{"formula": "F-terminated Si(100)-(2×1) (one F per dimer atom)", "case": "etch step (*Si)2SiF2 + Br2(g) → (*Si)SiBrF2 + *SiBr (Br2 breaking the Si-Si back bond; once the site has reacted with 1 F2), 1.18 nm² cell", "xc": "RPBE//r2SCAN+rVV10", "remark": "not checked against measurements", "adsorption energy ΔE_ads of the unreacted species (more negative = more strongly bound) [eV]": 0.19, "ΔE_rxn from isolated reactants to product [eV]": -0.01, "reaction energy at the most favourable site found (product relative to separated reactants) [eV]": -0.22}